First-principles data

- GaInZnO4 (R3m), vanadium dopant on an indium site, ordered model, charge +1, 1 unpaired electron, no free-carrier scattering, 1e20 defects/cm³, averaged over directions: PBEsol (partly with r2SCAN force constants) + T-matrix and Boltzmann transport (remark: the same calculation in r2SCAN missed its lab check on dopants that give free carriers; the defect's scattering is probably a little low; leaves out scattering by the defect's spin or reorientation; the change in the bonds probably reaches beyond the atoms calculated; the real, disordered material conducts heat much less well; sensitive to a small gap between the defect's levels) lattice thermal conductivity at 200 K 30.4 W/(m K), lattice thermal conductivity at 400 K 13.8 W/(m K), lattice thermal conductivity at 600 K 9.07 W/(m K)
- amorphous In-Zn oxide (In:Zn = 1:3), 10 non-hydroxyl O atoms (those within 4 Å of the defect) at interstitial H (charge -1; as a hydroxyl; nearest metals Zn at 2.5 Å, Zn at 2.6 Å, Zn at 2.7 Å, Zn at 2.7 Å and In at 2.9 Å): r2SCAN meta-GGA (remark: not checked against measurements; a learned potential made the glass; it may ionize in a larger cell; metals trap two of the electrons, and in HSE06 such forms are almost never as stable as charge +1; includes a lasting rearrangement of the glass; without the cell's charged background, about 0.2 eV higher per unit of positive charge) mean initial-state O 1s binding-energy shift (relative to the same atoms without the defect) -0.06 eV